Calculated properties

amorphous InGaZnO4, Zn atom (bonded to 4 O; 3.46 Å from the defect) at an O vacancy holding two H (charge +2; as one H on metal and a hydroxyl; the missing O was bonded to 3 In; nearest metals In at 2.0 Å, In at 2.1 Å, In at 2.3 Å, Zn at 3.1 Å and In at 3.2 Å)
functional: r²SCAN
remark: such values missed their lab check; a learned potential made the glass
C_Q(⁶⁷Zn): 23.9 MHz
electric-field-gradient (EFG) asymmetry η: 0.67